Calculated properties

1. (110)-oriented cubic YRhSb surface in F-43m, No. 216, t_film = 6.9 Å: r²SCAN ⟨d_NN⟩ 2.684 Å, distance between the top and bottom atomic planes of the slab 4.628 Å, closest atom–atom distance 2.670 Å
2. (11-20)-oriented rhombohedral Mg4Pt2PdAg surface in R-3m, No. 166, t_film = 9.0 Å: PET-OMat-S (machine-learned potential) surface energy γ 1.00 J m⁻²
3. triclinic BaIrO5 in P-1, No. 2: r2SCAN+D3(BJ) volume per atom 13.6 Å^3/atom
4. tetragonal YRuPdSi2 in I-4m2, No. 119, neutral interstitial hydrogen atom, supercell size: 25 atoms: r²SCAN maximum displacement of a host atom from its unrelaxed position 0.089 Å